At the optB86b-vdW level, PtTaNbS$_4$Se$_2$ [Cm, monoclinic] (remark: doubtful: it includes the strain energy of another functional's geometry) shows an excess enthalpy over a mechanical mixture of C2/m PtNb$_2$S$_4$Se$_2$ and C2/m PtTa$_2$S$_4$Se$_2$ of -0.247 meV per atom.